DFT results

| formula | space group | case | method | remark | result |
|---|---|---|---|---|---|
| Al1 N1 | - | N-site C complexed with a vacancy on the Al sublattice, ground-state configuration in each charge state | DD-r2SCAN | not checked against measurements | relaxation volume in charge state -2 with the Fermi level at the valence band maximum 6.5 Å^3; defect relaxation volume in charge state -2 at EF = E_CBM -7.6 Å^3; sensitivity of the defect formation energy to biaxial tensile strain in the (001) plane, charge state -2, electron chemical potential at the VBM -508 meV/%; formation energy change per unit tensile strain under [100] uniaxial stress, q = -2, EF at the valence band maximum -181 meV/% |
| O_i in amorphous InGaZnO₄ generated with a cooling rate of 270 K/ps | - | at a site where it rests at charge 0 as a peroxide ion, with O bonded to In at 2.16 Å, In at 2.19 Å, Zn at 2.37 Å, and O bonded to Zn at 1.96 Å, Zn at 2.06 Å, Fermi level at the conduction band minimum, against ½O2 | HISS | a learned potential made the glass; not checked against measurements, and a related check on crystals missed; a single hole may be bound too weakly; one site in one model; a lower form of another sort isn't counted | energy required to form the defect in charge state -1 0.13 eV |
| amorphous gallium zinc oxide (1:5 Ga:Zn) with one O replaced by N | - | oxygen position formerly bound to one gallium (1.84 Å) and three zinc atoms (1.96, 2.06, 2.15 Å) | HISS | a learned potential made the glass; not checked against measurements, and a related check on crystals missed; one site in one model | (+/-) level's depth below the conduction band minimum 1.92 eV; (+/-) level relative to the valence band maximum 1.48 eV |
| Cu₂O(100) with 5.6×10¹⁴ cm⁻² bridging OH (copper native oxide model) | - | reaction O-H* + Hf(OiPr)4 → O-Hf(OiPr)3* + iPrOH (Hf(OiPr)4 = tetraisopropoxohafnium), 1.43 nm² periodic slab, gas held at 10 Pa | transition-state theory on r2SCAN+rVV10 | this method missed its lab check on sticking probabilities; crowded by its periodic images; includes a rearrangement of the surface | common logarithm of the net per-site reaction rate in s⁻¹ at 150 °C, competition from other reactions ignored 4.1; common logarithm of the net per-site reaction rate in s⁻¹ at 250 °C, competition from other reactions ignored 4.1; common logarithm of the net per-site reaction rate in s⁻¹ at 350 °C, competition from other reactions ignored 4.0; common logarithm of the net per-site reaction rate in s⁻¹ at 450 °C, competition from other reactions ignored 4.0 |
| oxidative addition reaction MoI₄ + SiH₄ → MoH(SiH₃)I₄ in the gas phase | - | - | PBE0-D3(BJ)//ωB97X-D3(BJ) | the same calculation in ωB97M-V missed its lab check on transition metals' reaction enthalpies; a species has a lower, rearranged form | ΔH_rxn at 298 K 130.7 kJ mol⁻¹ |
| subsurface H interstitial in Ru(0001) | - | most stable subsurface site at depths of 2.15 to 4.3 Å, 1.7 H per nm² | BEEF-vdW on rescaled rev-vdW-DF2 geometries | the same calculation in rev-vdW-DF2 missed its lab check on pure metals | ΔE_abs for ½ H₂(g) → H(abs) (exothermic negative) 0.53 eV; energy with respect to surface-adsorbed H 0.95 eV |
| regular O atom near the a-Al₂O₃/a-InGaZnO₄ interface | - | 1.4 Å into the amorphous Al2O3 from interface 2, total charge +1, reaction: among the atoms of O-H, a step that breaks In-O, In-O, In-O, Zn-O, O-Al, O-H, Al-O and Al-O and forms In-O, In-O, In-O, O-Al, O-Al and O-H | HISS | one path at one site in one model; may include a change elsewhere in the stack; the products have a lower arrangement; not checked against measurements | reaction energy 0.94 eV |
| In-Ga-Zn oxide (amorphous, 1:3:2 metal atomic ratio) | - | Zn atom (neighbours O at 1.86 and 1.89 Å; nearest metal Ga at 2.79 Å; 1.39 Å from the defect) at an O vacancy holding one H (charge 0; as H on metal; the missing O was bonded to 2 Ga and 1 Zn; nearest metals Zn at 1.4 Å, Ga at 1.9 Å, Ga at 2.3 Å, Zn at 3.1 Å and Zn at 3.7 Å) | r²SCAN | a learned potential made the glass; this form is never the stable one in HSE06 | s-channel spin population in the atom's projector augmented-wave sphere 0.040 electrons; l = 1 projected spin population in the atom's PAW augmentation sphere 0.055 electrons; d-orbital spin population in the atom's PAW sphere 0.019 electrons |
| a-InGaO (In:Ga = 3:1) | - | O atom (neighbours Ga at 1.81 Å (which has 3 O), Ga at 1.90 Å (5 O), In at 2.28 Å (6 O); 2.92 Å from the defect) at an O vacancy (charge +1; the missing O was bonded to 2 In and 1 Ga; nearest metals Ga at 2.0 Å, In at 2.3 Å, In at 2.4 Å, Ga at 2.9 Å and In at 3.5 Å) | HSE06 on r2SCAN geometries | a learned potential made the glass; it may ionize in a larger cell; this form is never the stable one in HSE06 | s-channel spin population in the atom's projector augmented-wave sphere 0.005 electrons; l = 1 projected spin population in the atom's PAW augmentation sphere 0.027 electrons |
| the aqueous cleavage of the Si-H bond of Si(AsH2)(SiH3)(OH)-H (a cluster model of silicon with arsenic) by OH⁻ | - | 3 further explicit waters, etchant at 1 mol/L, associative path | r2SCAN-D4/SMD//B3LYP-D4 | this method missed its lab check | reactant-complex free energy at 25 °C, referenced to the free reactants -18.1 kJ mol⁻¹; first transition-state free energy referenced to the reactants at infinite separation (silicon–oxygen bond formation, 25 °C) 35.5 kJ mol⁻¹; relative free energy ΔG of the adduct IM1 at 25 °C (separated reactants taken as zero) -2.2 kJ mol⁻¹; ΔG(isolated reactants → transition state 2) for cleavage of the Si–H bond at 25 °C 38.2 kJ mol⁻¹; ΔG(IM2) relative to isolated reactants (bond cleaved, new group on central atom, T = 25 °C) 9.4 kJ mol⁻¹; ΔG(separated reactants → product complex) at 25 °C -94.7 kJ mol⁻¹ |
| hcp Co | No. 194 | substitutional Ni | RPBE | this method missed its lab check | lowest eigenvalue of the elastic dipole tensor (positive for lattice expansion) -0.1 eV; middle principal value of the elastic dipole tensor Pij (positive = expands the crystal) 0.1 eV; largest principal value of the elastic dipole tensor (positive for lattice expansion) 0.1 eV |
| argutite (GeO₂) | - | H interstitial, charge +1, Cs symmetry, local vibrational mode: the 3rd highest of 4, a bend or wag of H across its bond to O | r²SCAN | - | fraction of the mode's kinetic energy localized on the defect's H atom 0.86; mode kinetic energy fraction on O at 0.99 Å from the defect's H 0.09; vibration angle of the defect's H atom with respect to the c-axis 0 ° |
| Cl-covered Si(001)-2×1 | - | band of the symmetric Si-Cl stretch of Cl bonded to Si (mixed with the motion of the slab's own bonds; Si-Si stretch of Si bonded to three Cl and Si; one mode per cell) at the reacting site after the step SiCl2(g) + Cl* → SiCl3* (at a surface Si atom), 2.4 nm² cell | r2SCAN+rVV10 | the product may have lower forms; less sure, as it couples to atoms that were held | proportion of the band due to the named motion 37 % |
| gaseous CH3CH(CH3)CH(CH3)CH3 | - | - | PBE0-D3(BJ) | - | dipole moment (magnitude) 0.15 D; highest occupied molecular orbital (HOMO) level -8.58 eV; calculated ε_LUMO − ε_HOMO 8.41 eV; zero-point energy 494.6 kJ mol⁻¹; standard molar entropy at 298 K 357 J/(mol K) |
| VSi2 | P6222 | 0.2 at.% excess Si | RPBE + dilute-defect thermodynamics | the same calculation in r2SCAN missed its lab check on diffusion in compounds; a lower path may exist | effective Ea of diffusion by the V vacancy mechanism at 300 °C, basal plane, sum of formation and migration energies 4.51 eV; Arrhenius activation energy of D⊥c for the Si antisite-vacancy pair at 300 °C, including defect formation and migration 4.26 eV; basal-plane apparent activation energy for diffusion by the V interstitial mechanism at 300 °C, formation plus migration 8.52 eV |
| dissociative attachment of a free electron to CFCl (gas phase, products CCl⁻ and F) | - | - | r2SCAN-D4//ωB97X-D3(BJ) | not checked against measurements | thermochemical reaction threshold ΔE(0 K) 3.57 eV |